Q: What does DFT-HSE06 give for calcium incorporated on the magnesium sublattice in tetragonal NaMgSb in P4/nmm, No. 129 (1 in 16)?
A: The substitution energy is -0.31 eV.